- MnFe2Ni (I4/mmm), neutral Fe-on-Ni antisite, 36-atom cell: DFT-r2SCAN (remark: doubtful: it relaxed to a cell whose proportions differ from the given one's by over 8%) electronic density of states near the Fermi level (within about 0.4 eV) 0.741 states/eV per atom, spin polarization near the Fermi level -50.42 %, total magnetic moment per cell 89.55 μ_B, maximum atom-resolved spin moment 3.561 μ_B
- In$_{2}$AgCa$_{3}$ (P4/mmm), (1 1 0) face, 7.8 Å film: rev-vdW-DF2 (remark: doubtful: it includes the strain energy of another functional's geometry) surface formation energy 0.8 J/m2
- Zn$_{7}$S$_{5}$Se$_{2}$ (Imm2), $\mathrm{Va_{Se}}$[0], 28-atom cell, from the pure elements: r2SCAN+D3(BJ)-ATM E$_{f}$ 4.0 eV
- CoMo$_{6}$Ti (C2/m), $\mathrm{Co_{Mo}}$[0] (next to 2 Co, 10 Mo and 2 Ti), 24-atom cell: r2SCAN+rVV10 electronic density of states near the Fermi level (within about 0.4 eV) 0.749 states/eV per atom, spin polarization near the Fermi level 7.00 %, total magnetic moment per cell 8.535 μ_B, maximum atom-resolved spin moment 1.937 μ_B
- BiRuPb$_{2}$O$_{6}$, (001)-oriented slab, about 8 Å thick (on the ordered crystal's own axes), with Sn for the outermost Pb: DFT (LDA) electron work function 5.0 eV
- InYBa$_{2}$Se$_{5}$ (P2$_{1}$), $\mathrm{As_{Se}}$ (next to 1 Y), 1 in 20: DFT-HSE06 computed E$_{gap}$ (HOMO-LUMO) 0.913 eV, total magnetic moment per cell 1 μ_B, maximum atom-resolved spin moment 0.505 μ_B
- Zr$_{5}$C$_{4}$N (Immm), (0 1 0) face, 9.3 Å film: r2SCAN+D3(BJ)-ATM electron work function 3.4 eV
- MoW$_{5}$Ta$_{6}$ (Immm): HSEsol electronic density of states near the Fermi level (within about 0.4 eV) 0.648 states/eV per atom
- Ru2NiAl2 (I4mm), (110) surface, 4.2 Å film: DFT-PBEsol electronic density of states near the Fermi level (within about 0.2 eV) 1.108 states/eV per atom
- Hf5Fe4Cu (P4/mmm), (101) surface, 9.1 Å film: DFT-r2SCAN average nearest-neighbour interatomic distance 2.577 angstrom, z$_{max}$ − z$_{min}$ of the slab's atomic positions 8.112 angstrom, min. internuclear distance 2.447 angstrom
- TaSrNO$_{2}$ (Pm), $\mathrm{Va_{Ta}}$[0] (next to 3 N and 3 O), 30-atom cell, from the pure elements: DFT-r2SCAN E$_{f}$ 8.4 eV
- Ca2Cu2AsSb (P-6m2), neutral H interstitial, 24-atom cell, from the pure elements: r2SCAN+SOC (remark: doubtful: it includes the strain energy of another functional's geometry) E$_{f}$ 0.3 eV
- Pd2Ni3PtSi4 (Amm2): DFT (LDA) (remark: doubtful: it includes the strain energy of another functional's geometry) ΔE$_{f}$ -0.6 eV/atom
- Zr4CoNi3Bi4 (P-43m): MACE-MPA-0 (machine-learned potential) speed of sound (shear waves, polycrystal) 2.411 km s⁻¹, θ$_{D}$ from the mean sound velocity 293.7 K
- RuTi$_{4}$ (R$\bar{3}$m): PET-OMat-S (machine-learned potential) C44 49.85 GPa, VRH Poisson's ratio 0.316, polycrystalline longitudinal elastic wave velocity v$_{l}$ 5.832 km s⁻¹, speed of sound (shear waves, polycrystal) 3.025 km s⁻¹, θ$_{D}$ from the mean sound velocity 399.2 K
- Al$_{3}$Cu$_{2}$Ni$_{3}$ (P$\bar{1}$): EAM (force field) G$_{VRH}$ 21.21 GPa, VRH-averaged elastic modulus E 57.84 GPa, VRH Poisson's ratio 0.363, polycrystalline longitudinal elastic wave velocity v$_{l}$ 4.073 km s⁻¹, speed of sound (shear waves, polycrystal) 1.888 km s⁻¹, θ$_{D}$ from the mean sound velocity 266.6 K